DFT results

formula	space group	system	method	remark	result
AlN	-	substitutional Ti on the Al site neighboring an interstitial H atom, charge -2, spin 1, about Cs symmetry, nucleus: H with 1 Ti at 1.76 Å and 2 Al at 1.78 Å, part of the defect, 1.76 Å from the atom with the most spin	r2SCAN on HSE06 geometries	-	isotropic ¹H HFCC a$_{iso}$ -17.8 MHz; ¹H dipolar hyperfine coupling T (A∥ = a$_{iso}$ + 2T) 8.87 MHz; Voronoi spin population of the atom 0.101 electrons
ZrHfO$_4$	Pc	substitutional Y on the Zr site neighboring an interstitial H atom, polar orthorhombic phase, Hf and Zr in alternate (001) planes, charge +1, spin 1/2, about C1 symmetry, nucleus: H with 1 O at 0.97 Å, 1 Hf at 2.43 Å, 1 Zr at 2.43 Å and 1 Y at 2.74 Å, part of the defect, 2.96 Å from the atom with the most spin	r2SCAN on HSE06 geometries	a lower, rearranged state exists	isotropic ¹H HFCC a$_{iso}$ -0.04 MHz; ¹H dipolar hyperfine coupling T (A∥ = a$_{iso}$ + 2T) 2.28 MHz; Voronoi spin population of the atom -0.002 electrons
monoclinic ZrO$_2$	-	substitutional Cl on the O site neighboring an interstitial H atom, charge -1, spin 1/2, on the O site with 3 Zr at a mean 2.09 Å, about C1 symmetry, nucleus: H with 2 Zr at 1.94 to 2.11 Å and 1 O at 2.20 Å, part of the defect, 3.52 Å from the atom with the most spin	HSE06	-	isotropic ¹H HFCC a$_{iso}$ -0.10 MHz; ¹H dipolar hyperfine coupling T (A∥ = a$_{iso}$ + 2T) 1.35 MHz; Voronoi spin population of the atom 0.009 electrons
alpha-quartz GeO$_2$	-	interstitial H atom neighboring an interstitial H atom, charge +1, spin 1/2, about C1 symmetry, nucleus: H with 1 O at 0.98 Å, part of the defect, 2.47 Å from the atom with the most spin	DD-PBE0 on HSE06 geometries	this charge is never the stable one	isotropic ¹H HFCC a$_{iso}$ -2.30 MHz; ¹H dipolar hyperfine coupling T (A∥ = a$_{iso}$ + 2T) 3.25 MHz; Voronoi spin population of the atom 0.003 electrons
hexagonal La$_2$O$_3$	-	substitutional N on the O site neighboring an interstitial H atom, charge -1, spin 1/2, on the O site with 6 La at a mean 2.73 Å, about C3v symmetry, nucleus: H with 1 N at 1.05 Å and 3 La at 2.38 Å, part of the defect and with the most spin	DD-PBE0 on HSE06 geometries	this charge is never the stable one	isotropic ¹H HFCC a$_{iso}$ 0.68 MHz; ¹H dipolar hyperfine coupling T (A∥ = a$_{iso}$ + 2T) 10.2 MHz; Voronoi spin population of the atom 0.188 electrons
zircon (ZrSiO$_4$)	-	O monovacancy neighboring an interstitial H atom, charge 0, spin 1/2, about Cs symmetry, nucleus: H with 1 Si at 1.47 Å and 1 Zr at 2.36 Å, part of the defect, 2.81 Å from the atom with the most spin	PBEsol on HSE06 geometries	this charge is never the stable one	isotropic ¹H HFCC a$_{iso}$ -2.22 MHz; ¹H dipolar hyperfine coupling T (A∥ = a$_{iso}$ + 2T) 10.4 MHz; Voronoi spin population of the atom 0.140 electrons
GaAs	-	substitutional N on the As site neighboring an interstitial H atom, charge 0, spin 1/2, about C3v symmetry, nucleus: H with 1 N at 1.04 Å, part of the defect, 2.19 Å from the atom with the most spin	HSE06	-	isotropic ¹H HFCC a$_{iso}$ -28.2 MHz; ¹H dipolar hyperfine coupling T (A∥ = a$_{iso}$ + 2T) 21.9 MHz; Voronoi spin population of the atom 0.199 electrons; PAW-sphere s spin population of the atom -0.006 electrons; l = 1 component of the spin population in the atom's PAW sphere 0.014 electrons
HfO2	Pca21	Ta on Hf's site next to interstitial H, charge -3, spin 1/2, about C1 symmetry, nucleus: H with 1 Ta at 1.79 Å and 2 Hf at 2.04 to 2.22 Å, part of the defect, 1.79 Å from the atom with the most spin	HSE06	the electron may be partly the host's own	isotropic ¹H HFCC a$_{iso}$ -27.5 MHz; ¹H dipolar hyperfine coupling T (A∥ = a$_{iso}$ + 2T) -7.26 MHz; Voronoi spin population of the atom 0.065 electrons; PAW-sphere s spin population of the atom -0.007 electrons; l = 1 component of the spin population in the atom's PAW sphere 0.003 electrons
theta-Al$_2$O$_3$	C2/m	substitutional Mg on the Al site neighboring an interstitial H atom, charge +1, spin 1/2, on the Al site with 6 O at a mean 1.93 Å, about C1 symmetry, nucleus: H with 1 O at 0.98 Å, part of the defect, 3.67 Å from the atom with the most spin	HSE06	HSE06, which gave the structure, may spread the hole too far	isotropic ¹H HFCC a$_{iso}$ 0.03 MHz; ¹H dipolar hyperfine coupling T (A∥ = a$_{iso}$ + 2T) 1.27 MHz; Voronoi spin population of the atom 0.000 electrons